At the r2SCAN level, the (010) surface of Ga2Si2O7 (P-1) shows an ionization energy of 8.55 eV.
According to r2SCAN, the (10-10) Zr5Pt3 surface (P63/mcm) has a surface energy of 1.83 J/m2.